DD-r²SCAN gives an aluminum substitutional on zinc adjacent to an oxygen interstitial in monoclinic InGaZnO<sub>4</sub> (P2/m, monoclinic) (no cation disorder, net spin moment per supercell 1 μB in charge state 0 and 0 μB in charge state -1) (remark: one charge is never the lowest (negative U); such values missed their lab check) a Franck-Condon photoionization energy for electron release from charge -1 of 3.12 eV and a vertical photoluminescence energy for hole capture at charge -1 of 0.97 eV. HSE06 gives a selenium substitutional on oxygen in monoclinic ZrO<sub>2</sub> (at the O site with 4 Zr neighbors (average distance 2.21 Å), spin moment 1 μB in the +5 charge state and 0 μB in the +4 charge state) (remark: it has rearranged away from the named sites; one charge is never the lowest (negative U); an unsure charge correction; the host also self-traps holes; such energies were too low in their lab check) an optical ionization energy (vertical) for hole detrapping from charge +5 of 1.22 eV. HSE06 predicts that a nitrogen substitutional on oxygen adjacent to a vacancy on the indium sublattice in cubic In<sub>2</sub>O<sub>3</sub> (at the In site with 6 O neighbors (average distance 2.19 Å), spin moment 1 μB in the +3 charge state and 0 μB in the +2 charge state) (remark: it has rearranged away from the named sites; one charge is never the lowest (negative U); the same atoms are lower as another defect; the host also self-traps holes; such energies were too low in their lab check) has an optical ionization energy (vertical) for hole detrapping from charge +3 of 1.35 eV. r2SCAN predicts that Tc on Al's site in wurtzite AlN (P63mc) (net spin 5 μB at charge -1 and 4 μB at charge -2) (remark: such energies were too low in their lab check) has a Franck-Condon photoionization energy for electron release from charge -2 of 1.20 eV and a vertical photoluminescence energy for hole capture at charge -2 of 3.70 eV. r2SCAN predicts that Si on Hf's site next to a vacancy of O in monoclinic HfO2 (P21/c) (on the O site with 3 Hf neighbours at a mean 2.08 Å, net spin 1 μB at charge -1 and 0 μB at charge -2) (remark: such energies were too low in their lab check) has a Franck-Condon photoionization energy for electron release from charge -2 of 0.85 eV. HSE06 predicts that a zirconium substitutional on silicon adjacent to a zirconium substitutional on silicon in quartz (SiO<sub>2</sub>) (P3<sub>2</sub>21, trigonal) (net spin moment: 0 μB for charge 0, 1 μB for charge -1, metastable defect configuration for charge -1) (remark: the same atoms are lower as another defect; the pair isn't bound at some charges; such energies were too low in their lab check) has a Franck-Condon photoionization energy for electron release from charge -1 of 1.70 eV and a vertical photoluminescence energy for hole capture at charge -1 of 6.13 eV. r2SCAN gives a fluorine substitutional on nitrogen adjacent to a scandium substitutional on gallium in hexagonal GaN (net spin moment: 0 μB for charge +2, 1 μB for charge +1) (remark: one charge is never the lowest (negative U); such energies were too low in their lab check) a Franck-Condon photoionization energy for electron release from charge +1 of 1.67 eV and a vertical photoluminescence energy for hole capture at charge +1 of 0.69 eV. HSE06 gives a sulfur substitutional on oxygen adjacent to a vacancy on the gallium sublattice in beta-Ga<sub>2</sub>O<sub>3</sub> (4 O around the Ga site (mean 1.84 Å) and 3 Ga around the O site (mean 1.87 Å), M = 0 μ_B for charge +1, 1 μ_B for charge 0) (remark: one charge is never the lowest (negative U); the same atoms are lower as another defect; it has rearranged away from the named sites; such energies were too low in their lab check) a Franck-Condon photoionization energy for electron release from charge 0 of 3.13 eV. r2SCAN predicts that a scandium substitutional on hafnium in HfZrO<sub>4</sub> (Pc, monoclinic) (net spin moment: 1 μB for charge 0, 0 μB for charge -1) (remark: the same atoms are lower as another defect; the host also self-traps holes; such energies were too low in their lab check) has an optical ionization energy (vertical) for hole detrapping from charge 0 of 1.04 eV. HSE06 predicts that Zn on Si's site next to interstitial O in diamond cubic Si (Fd-3m) (net spin 1 μB at charge -1 and 0 μB at charge -2) (remark: the pair isn't bound at some charges; such energies were too low in their lab check) has a Franck-Condon photoionization energy for electron release from charge -2 of 0.51 eV and a vertical photoluminescence energy for hole capture at charge -2 of 0.63 eV. r2SCAN gives a rhenium substitutional on tin in rutile SnO<sub>2</sub> (net spin moment: 1 μB for charge +2, 2 μB for charge +1) (remark: such energies were too low in their lab check) a Franck-Condon photoionization energy for electron release from charge +1 of 1.37 eV and a vertical photoluminescence energy for hole capture at charge +1 of 0.40 eV. r2SCAN gives an antimony substitutional on cadmium in zincblende CdTe (net spin moment: 0 μB for charge +1, 1 μB for charge 0) (remark: such energies were too low in their lab check) a Franck-Condon photoionization energy for electron release from charge 0 of 0.77 eV and a vertical photoluminescence energy for hole capture at charge 0 of 0.40 eV.